DFT results

rutile tin(IV) oxide, diffusion of interstitial hydrogen, path: the lowest for long-range travel along one line, charge +1 by HSE (remark: not checked against measurements) => lowest principal component of the activation elastic dipole tensor, transition state minus the orientation average of the ground state (positive if the crystal expands) -4.6 eV, second-largest eigenvalue of the migration dipole tensor P_sad − ⟨Pgs⟩, ground state averaged over its orientations, positive sign for dilation -1.3 eV, largest principal value of the saddle-point elastic dipole tensor relative to the orientationally averaged ground-state dipole tensor (positive for lattice expansion) 2.6 eV
clean TiN(100), reaction HfCp2Me2 → Hf(C5H5)2Me* + Me* (HfCp2Me2 = bis(cyclopentadienyl)dimethylhafnium), surface cell area 1.16 nm² by r²SCAN+rVV10 => Hf–C separation at the saddle point for the bond that breaks 2.65 Å, lower bound on the magnitude of the imaginary vibrational frequency at the transition state 136 cm⁻¹
slab of Si0.5Ge0.5(100) with OH and H bonded to the Si and Ge atoms of each dimer, respectively, on alternating sides of the row, etch step (*Ge)2(*GeH)Si(OH) + HF(g) + HF(g) → (*Ge)2(*GeH)SiF + HF(g) + H2O(g) (HF replacing OH, with a second HF as the proton's relay), Si site with initial bond lengths Si-O 1.66 Å and Si-Ge 2.39, 2.39, 2.46 Å, breaking the 1.66 Å bond, 1.22 nm² cell by transition-state theory on HSE06-D3(BJ)//r²SCAN+rVV10 with a ωB97M-V cluster correction (remark: r2SCAN+rVV10 missed its lab check on barriers; one random arrangement of the alloy) => log base 10 of the per-second reaction rate constant of the adsorbed species at 25 °C -2.3, log base 10 of the per-second reaction rate constant of the adsorbed species at 250 °C 3.7, log base 10 of the per-second reaction rate constant of the adsorbed species at 600 °C 6.8
C40 niobium disilicide, geometry optimized at the r²SCAN level by r²SCAN+SOC => vF (Fermi-surface average) 4.90 ×10⁵ m/s